Computed values

Formula; Space group; Case; Functional; Vacuum work function [eV]
Pd₈AgZn₂ (100) surface; C2/m, No. 12; 13.1 Å slab; DFT (LDA); 4.83
Au6Ag2Zn3; C2/m; (100) surface, 9.2 Å film; DFT-HSE06; 4.50